Calculated properties

Formula, System, Theory, Remark, Mean optical permittivity
P21/c ZrO2 with 6.25% of the cations replaced by Sc and 3.12% by W, "zero pressure, one Zr29Sc2WO64 SQS", r2SCAN+rVV10, not checked against measurements, 4.94
monoclinic (P21/c) HfO2 with Sr on 6.25% of the cation sites and Ta on 12.5% of the cation sites, "stress-free, one quasi-random Hf26Ta4Sr2O64 cell", DFT (LDA), not checked against measurements, 5.07